| Formula | Space group | Case | Functional | Calculated band gap [eV] | experiment |
|---|---|---|---|---|---|
| trigonal AgTlGeH6 | P312 | - | DFT-HSE06 | 0.0 | - |
| orthorhombic Zn2AlNO2 | Cmc2_1 | - | r2SCAN+rVV10 | 2.3 | - |
| trigonal BaLaAl2Ge2 | P-3m1 | - | AM05 | 0.0 | - |
| tetragonal In2Al5P7 | I-4m2 | - | DFT-HSE06 | 2.1 | - |
| orthorhombic Ir2B | Pnnm | - | DFT-HSE06 | 0.0 | - |
| hexagonal LiBa2AgAs2 | P-6m2 | - | DFT-HSE06 | 1.1 | - |
| rhombohedral In6BAs7 | R3m | - | DFT-HSE06 | 0.0 | - |
| tetragonal SrZnSi2N4 | I-4 | on the lattice of CaZnSi2N4 | GW (G₀W₀@HSE06) | 4.0 | - |
| KRb3Pt2H4 | P-4m2 | -2.4% uniaxial strain along [100], other dimensions held | ωB97X | 6.8 | - |
| rhombohedral K5CuSb2 | R-3m | - | r2SCAN+D3(BJ) | 1.4 | - |
| monoclinic Ag2ZnSiSSe3 | Cm | - | DFT-HSE06 | 1.5 | - |
| trigonal ZrSnS4 | P-3m1 | 2 + 2 superlattice | r2SCAN+rVV10 | 1.3 | - |
| tetragonal InGaTe2 | P4/mmm | at 6 GPa | DFT-HSE06 | 0.0 | - |
| orthorhombic Ga3PN2 | Cmc2_1 | on the lattice of Ga3AsN2 | DFT-HSE06 | 2.6 | - |
| hexagonal MgTi5 | P-6m2 | at 10 GPa | HSE03 | 0.0 | - |
| bismuthinite (Bi2S3) | Pnma | - | HSE06+D3(BJ) | 1.9 | band gap = 1.3 eV (orthorhombic) |
| monoclinic Cs4Pt2S2TeSe | Cm | at 6 GPa | DFT-HSE06 | 2.0 | - |
| monoclinic Sr2Hf3O8 | C2/m | at 4.5 GPa | evGW@r2SCAN | 7.2 | - |
| orthorhombic CrRh | Pmma | at 2 GPa | DFT-PBEsol | 0.0 | - |
| orthorhombic V2Al | Cmcm | at 9 GPa | BLYP | 0.0 | - |
| tetragonal AgIr2Cu | P4/mmm | on the lattice of RuIr2Cu | DFT-HSE06 | 0.0 | - |
| Al6P5As | C222 | at 1 GPa | DFT-r2SCAN | 1.8 | - |
| tetragonal Cs4TlICl4 | I4/m | - | optB88-vdW | 3.5 | - |
| FrBrCl | C2/m | at 1 GPa | DFT-PBEsol | 2.5 | - |
| tetragonal ScTiPd4Al2 | P4/mmm | - | DFT-HSE06 | 0.0 | - |
| CdHg2ZnTe4 | P-4m2 | -1% biaxial strain in the (110) plane | GW (G₀W₀@HSE06) | 0.9 | - |
| RbGeSbBr6 | P312 | +2% uniaxial strain along [0001], other dimensions held | DFT-PBEsol | 2.6 | - |
| rhombohedral Na3LuF6 | R3 | - | DFT-HSE06 | 8.5 | - |
| trigonal Sr3OTe2 | P-3m1 | - | TM | 1.3 | - |
| B3 AlSb | - | - | DFT (LDA) | 1.2 | band gap = 1.62 eV (300 K) |
| tetragonal Sr2SiGeN4 | I-4 | - | r2SCAN+D3(BJ) | 4.1 | - |
| monoclinic HfSnSe3S | Cm | - | r2SCAN+D3(BJ) | 0.9 | - |